Computed values

Task: estimate the DFT-HSE06 result for InAl2P2Sb (space group Cm) (uniaxial strain ∥ [100]: +1.2%).
Answer: theoretical band gap 1.66 eV

Q: What does DFT-r2SCAN give for CaLa2InN (space group P4/mmm)?
A: The volume is 26.2 Å³/atom.

Q: What does DFT-PBEsol give for Y2PdSn3 (space group Cm) (same cell size and shape as Ca2PdSn3)?
A: The Drude plasma energy (mean over directions) is 2.918 eV and the resistivity times mean free path, ρλ (mean over directions) is 23.33 10⁻¹⁶ Ω m².

Q: What does HISS give for CaCu2Zn3 (space group P6/mmm)?
A: The theoretical band gap is 0.00 eV.

Task: estimate the ωB97X result for InAl2P2As (space group P3m1).
Answer: theoretical smallest direct gap 6.958 eV

Task: estimate the DFT-HSE06 result for ZrRuAl2 (space group F-43m).
Answer: theoretical band gap 0.64 eV

Q: What does DFT-r2SCAN give for OsSi4P4 (space group P1)?
A: The formation energy is -0.38 eV/atom.

Task: estimate the DFT-PBEsol result for RbPS3 (space group Immm) (remark: without LO-TO splitting).
Answer: highest zone-center phonon 650 cm-1